Computed values

Calculations on LiAg2BiCl6 [R3, No. 146] with r2SCAN+D4 yield a conduction-band effective mass of 0.88 m_0.
With HISS+SOC, we obtain for ordered Ga0.5Al0.5BP2 [Amm2, No. 38] a conduction-band effective mass of 0.40 m_0.
Calculations on Mg2AgInSe4 [I-42m, No. 121] with r2SCAN+D3(BJ) yield a conduction-band effective mass of 0.17 m_0.
Calculations on Cs5AuI4 [I4/mmm, No. 139] with PBEsol yield a conduction-band effective mass of 0.56 m_0.
With r2SCAN+D3(BJ)-ATM, we obtain for Rb2MgI2Cl2 [I4/mmm] a conduction-band effective mass of 0.39 m_0.
With mBJ, we obtain for GeSi6C7 [I-4m2, No. 119] (remark: doubtful) a conduction-band effective mass of 0.35 m_0.
With r2SCAN+D3(BJ), we obtain for ordered GaTe0.25S0.75 [P3m1, No. 156] a conduction-band effective mass of 0.21 m_0.
Calculations on Zn6TeS4Se [Cm, No. 8] with GLLB-SC yield a conduction-band effective mass of 0.17 m_0.
With mBEEF, we obtain for YAlWO6 [P312] a conduction-band effective mass of 1.27 m_0.
Calculations on NaRhS2 [P-3m1, No. 164] with PBEsol yield a conduction-band effective mass of 0.35 m_0.
Calculations on NbV3O10 [Pm, No. 6] with r2SCAN+D3(BJ) yield a conduction-band effective mass of 2.73 m_0.
With r2SCAN, we obtain for CsGaC2S6 [R-3, No. 148] (remark: doubtful) a conduction-band effective mass of 0.62 m_0.
With r2SCAN, we obtain for Na2WO2F4 [C2/m] (remark: doubtful) a conduction-band effective mass of 6.25 m_0.
With r2SCAN, we obtain for ordered SnMgS1.5Se0.5 [Pmm2, No. 25] a conduction-band effective mass of 0.48 m_0.
Calculations on PbGe3O8 [R-3] with r2SCAN yield a conduction-band effective mass of 0.16 m_0.
With AM05, we obtain for LaGaF6 [R-3] (remark: doubtful) a conduction-band effective mass of 8.36 m_0.
With r2SCAN, we obtain for Na2SnMg2Te4 [C2/m] a conduction-band effective mass of 0.52 m_0.
With TM, we obtain for Ca3SiO5 (tricalcium silicate) [P-43m, No. 215] a conduction-band effective mass of 0.43 m_0.
Calculations on ordered In0.4Ga0.2Al0.4Sb [Imm2, No. 44] with PBEsol yield a conduction-band effective mass of 0.03 m_0.
Calculations on MgAs4O8 [P-1, No. 2] with OFR2 yield a conduction-band effective mass of 0.92 m_0.
With r2SCAN, we obtain for CsRbCu2BrCl3 [Cm] a conduction-band effective mass of 0.38 m_0.
Calculations on Cd4Zn3S6Se [R3m, No. 160] with PBEsol yield a conduction-band effective mass of 0.12 m_0.
Calculations on LiAg2SO4F [P-42m, No. 111] with HSE03+SOC yield a conduction-band effective mass of 0.51 m_0.
With GAM, we obtain for ordered ZnS0.25Se0.5Te0.25 [P-4m2, No. 115] a conduction-band effective mass of 0.11 m_0.
Calculations on Hg4ZnS3Se2 [R3m] with HSEsol (remark: doubtful: the gap is so narrow that the bands may be inverted) yield a conduction-band effective mass of 0.04 m_0.
Calculations on K2PbSe2 [P-3m1, No. 164] with PBEsol (remark: doubtful) yield a conduction-band effective mass of 0.62 m_0.
Calculations on Ba2SnS4 [Ama2, No. 40] with r2SCAN yield a conduction-band effective mass of 0.56 m_0.
Calculations on AlRhF6 [R-3] with r2SCAN yield a conduction-band effective mass of 4.65 m_0.
With PBEsol, we obtain for MgCu2SiS2Se2 [Fmm2] a conduction-band effective mass of 0.18 m_0.
With PBEsol, we obtain for TlCdSbCl6 [P312, No. 149] a conduction-band effective mass of 1.15 m_0.
With mBJ, we obtain for LaYO4 [P1, No. 1] (remark: doubtful) a conduction-band effective mass of 3.43 m_0.
With WC, we obtain for Mg6HfO8 [Fm-3m, No. 225] a conduction-band effective mass of 0.35 m_0.